Calculations on interstitial H near the interface of Al2O3 on Ge(001) (0.2 Å into the Ge from interface 1, the upper (001) face of Ge against Al2O3, bonded to 1 O at charge +1, bonded to 1 Ge at charge -1) with HSE06 (remark: one site in one model; a metastable level; not converged with the cell's size; this method missed its lab check) yield a vertical trap level E_T − E_V(Ge) for charge 0 → -1 of 0.28 eV, a Franck-Condon relaxation energy in charge state -1 after the vertical transition from 0 of 0.23 eV and a mass-weighted displacement ΔQ between charge states 0 and -1 of 3.5 amu^½ Å. With HSE06, we obtain for near-interface H interstitial in GeO2/Ge(111) (1.5 Å from interface 1 in a-GeO2, bonded to 1 O for q = +1 and to 1 O for q = -1) (remark: one site in one model; the H stays a proton, with its electrons on the stack's own atoms; this method missed its lab check; includes rebonding) a vertical trap level E_T − E_V(Ge) for charge 0 → +1 of -0.02 eV, a Franck-Condon relaxation energy in charge state +1 after the vertical transition from 0 of 0.56 eV and a mass-weighted displacement ΔQ between charge states +1 and 0 of 13.8 amu^½ Å.